First-principles data

| crystal | space group | case | functional | remark | specific surface energy [J/m^2] |
|---|---|---|---|---|---|
| WRuNi₂ | I4̄m2, #119 | (1 0 0) face, 7.4 Å thin film | HSE06 | doubtful: it includes the strain energy of another functional's geometry | 3.08 |
| Ta4VMo | P4/mmm | (110) surface, 9.0 Å film | PET-MAD-S 1.6 (machine-learned potential) | - | 2.74 |
| Ti₅In₂Sb | I4/mmm, #139 | (1 0 0) face, 10.4 Å thin film | WC | doubtful: it includes the strain energy of another functional's geometry | 1.57 |
| La₂Fe₂Al₂C | C2/m, #12 | (0 1 0) face, 4.2 Å thin film | LDA | doubtful: it includes the strain energy of another functional's geometry | 1.61 |